In2Al3GaP4As2 (space group C2) by LDA (remark: doubtful: it includes the strain energy of another functional's geometry) => formation energy referenced to the Imm2 phases of InAl2P2As and InGa2P2As 3.258 meV per atom